Calculated properties

PBEsol predicts that B2 CoHf has a Hf spin moment of 0.02 Bohr magnetons and a Co spin moment of 0.31 Bohr magnetons. r2SCAN gives cubic Laves phase HfZn₂ a Hf spin moment of 0.62 Bohr magnetons.